Computed values

crystal, space group, functional, remark, result
Ti2NbMo3Ga2, "C2, #5", r²SCAN, the magnetic order is undecided, maximum local moment m_max 0.22 Bohr magnetons; Js 0.08 T; absolute DOS spin polarization at EF 3 %; energy of the lowest non-ferromagnetic order relative to the ferromagnetic state 4 meV per magnetic atom
Mn2Al3, "P4_132, #213", r²SCAN, -, maximum local moment m_max 2.67 Bohr magnetons; Js 0.00 T; absolute DOS spin polarization at EF 0.00 %; energy of the lowest non-ferromagnetic order relative to the ferromagnetic state -131 meV per magnetic atom
Pb3BiNiNb3O13, "Cc, #9", r²SCAN, -, maximum local moment m_max 1.63 Bohr magnetons; Js 0.00 T; energy of the lowest non-ferromagnetic order relative to the ferromagnetic state -3 meV per magnetic atom
CuTaVO6, "P2_1/c, #14", r²SCAN, -, maximum local moment m_max 0.69 Bohr magnetons; Js 0.00 T; energy of the lowest non-ferromagnetic order relative to the ferromagnetic state -1 meV per magnetic atom
Ag2NiTeO6, "Imma, #74", r2SCAN+U, -, maximum local moment m_max 1.06 Bohr magnetons; Js 0.00 T; absolute DOS spin polarization at EF 100 %; energy of the lowest non-ferromagnetic order relative to the ferromagnetic state 26 meV per magnetic atom
MnPtO4, "P2_1/c, #14", r2SCAN+U, -, maximum local moment m_max 2.63 Bohr magnetons; Js 0.00 T; energy of the lowest non-ferromagnetic order relative to the ferromagnetic state -12 meV per magnetic atom
DyHg2, "P6/mmm, #191", r²SCAN, 4f moments left out; the magnetic order is undecided, maximum local moment m_max 0.11 Bohr magnetons; Js 0.03 T; absolute DOS spin polarization at EF 23 %
Mn3CrO4, "Cmmm, #65", r2SCAN+U, -, maximum local moment m_max 4.20 Bohr magnetons; Js 0.00 T; energy of the lowest non-ferromagnetic order relative to the ferromagnetic state -85 meV per magnetic atom